DFT results

1. Σ25 (534)[11-2] symmetric tilt grain boundary in fcc Al: r2SCAN minimum Al-Al distance 2.65 Å